Task: estimate the MACE-MPA-0 (machine-learned potential) result for KAgO2 (space group Pmmm).
Answer: formation energy per atom -0.79 eV per atom